Within r2SCAN+rVV10 with HSE06 band edges, ZrSe2(0001) covered by Sn(100) (remark: this method failed a lab check: a barrier's change between two metals on one substrate) is found to have an electron barrier of 0.18 eV and a hole barrier of 0.66 eV.
cubic GaN(110) on top of PbS(100) was studied in r2SCAN+rVV10, where its work of separation equals 0.87 J/m², its shortest distance across equals 2.30 Å and its interface dipole equals 0.89 eV.
Within r2SCAN+rVV10, YPt3(100) on top of RbSmSe2(10-11) (remark: this method failed a lab check: work of separation) is found to have a work of separation of 1.35 J/m².
Within r2SCAN, N-terminated diamond(111) with a WC overlayer is found to have an interface energy of 4.41 J/m².
Within r2SCAN, ZnSe(110) with a Mo2C overlayer is found to have an interface energy of 1.90 J/m².
As(0001)/monolayer antimonene was studied in r2SCAN+rVV10, where its unrelaxed work of separation equals 0.235 J/m², its spacing equals 3.429 Å, its work function of the contact equals 4.360 eV and its change of vacuum level on adding the sheet equals -0.200 eV.
the AlInN2(010) [wurtzite (10-10)]/TlF(100) heterojunction was studied in r2SCAN+rVV10 with HSE06 band edges, where its valence offset (film less substrate) equals 0.79 eV and its conduction offset (film less substrate) equals -0.19 eV.
CuSbS2(001) on top of Si3Ge(110) [diamond structure (100)] was studied in r2SCAN+rVV10, where its shortest distance across equals 2.08 Å and its interface dipole equals -0.10 eV.
Within r2SCAN, TiN(001)/InP(001) interface with Si substituted for In (1.43×10¹⁴ per cm²) (remark: the Fermi level reaches a band edge; an idealized interface; this method failed its lab check on Si and Ge) is found to have an electron barrier of -0.43 eV and a hole barrier of 1.46 eV.
the largely disordered Hf3Rh/a-ZrO2 interface, with 7 O/nm² at the interface was studied in r2SCAN (remark: a learned potential made the glass), where its work function of the parted electrode equals 4.091 eV.
Within a dielectric-dependent hybrid + spin-orbit coupling, the β-(Al0.75In0.25)2O3/β-(Al0.125Ga0.875)2O3 heterojunction grown on β-Ga2O3(001) is found to have an electron barrier from the first layer into the second of -0.585 eV, a calculated first layer's gap of 6.107 eV and a calculated second layer's gap of 5.231 eV.
Within r2SCAN+rVV10 with HSE06 band edges, the Cu2ZnSnSe4(100)/Ca3WO6(001) heterojunction is found to have a valence offset (film less substrate) of 2.74 eV and a conduction offset (film less substrate) of -1.12 eV.